Computed values

tetragonal TiCu4Te4 (#121) (under uniaxial strain of +1.5% in the [110] direction) was studied in DFT-PBEsol (remark: doubtful), where its average high-frequency dielectric constant equals 13.63 and its zero-frequency electronic refractive index (directional average) equals 3.692.

Within DFT (r2SCAN), orthorhombic PtMo2Ti (#40) is found to have a V/N of 15.5 A^3/atom.

tetragonal Mg5Se2Te3 (#119) (under uniaxial strain of +1.6% in the [001] direction) was studied in hybrid DFT (HSE06), where its calculated minimum direct band gap equals 2.986 eV.

Within DFT (LDA), LaBiAl2O6 (Imm2) (-3% uniaxial strain along [100]) is found to have a V/N of 10.4 A^3/atom.